Calculated properties

- rhombohedral HfHSeBr (R3m): r2SCAN+rVV10 shifted to the HSE06 gap refractive index at 589 nm (across c) 2.95, refractive index at 589 nm (along c) 2.65
- Rb3Ce3NpS8 (R-3m): r2SCAN+rVV10 shifted to the HSE06 gap refractive index at 589 nm (across c) 2.37, refractive index at 589 nm (along c) 1.95
- trigonal CrSrAsO<sub>6</sub> (P312): r2SCAN+U shifted to the HSE06 gap refractive index at 589 nm (across c) 2.49, refractive index at 589 nm (along c) 2.14
- orthorhombic magnesium gallium sulfide MgGa<sub>4</sub>S<sub>7</sub> (Pmn2<sub>1</sub>): r2SCAN shifted to the HSE06 gap refractive index at 589 nm (along a) 2.39, refractive index at 589 nm (along b) 2.28, refractive index at 589 nm (along c) 2.31
- monoclinic C<sub>5</sub>H<sub>5</sub>CuN<sub>6</sub>O (P2<sub>1</sub>/c): r2SCAN+rVV10 shifted to the HSE06 gap refractive index at 589 nm (at 21° from c) 1.80, refractive index at 589 nm (along b) 2.08, refractive index at 589 nm (at 30° from a) 2.37
- trigonal lithium plutonium bromide Li<sub>2</sub>PuBr<sub>6</sub> (P-31c): r2SCAN+rVV10 shifted to the HSE06 gap refractive index at 589 nm (across c) 2.10, refractive index at 589 nm (along c) 2.01
- trigonal mercury neptunium sulfide HgNpS<sub>2</sub> (P-3m1): r2SCAN+rVV10 shifted to the HSE06 gap refractive index at 589 nm (across c) 3.29, refractive index at 589 nm (along c) 2.10
- monoclinic NaAlSe<sub>2</sub>O<sub>8</sub> (C2/m): r2SCAN shifted to the HSE06 gap refractive index at 589 nm (along a) 1.69, refractive index at 589 nm (along b) 1.69, refractive index at 589 nm (along c) 1.73
- HoAgSe2 (I41md): r2SCAN shifted to the HSE06 gap refractive index at 589 nm (across c) 3.08, refractive index at 589 nm (along c) 2.92
- Li2AgHgF6 (P1): r2SCAN shifted to the HSE06 gap refractive index at 589 nm (at 60° from a) 1.58, refractive index at 589 nm (at 32° from b) 1.78, refractive index at 589 nm (at 29° from c) 1.79
- rhombohedral ytterbium magnesium ruthenium oxide Yb<sub>2</sub>MgRuO<sub>6</sub> (R-3): r2SCAN shifted to the HSE06 gap refractive index at 589 nm (across c) 2.51, refractive index at 589 nm (along c) 0.00
- AgCoF5 (C2/c): r2SCAN+U shifted to the HSE06 gap refractive index at 589 nm (at 49° from c) 1.61, refractive index at 589 nm (at 24° from a) 1.87, refractive index at 589 nm (along b) 2.11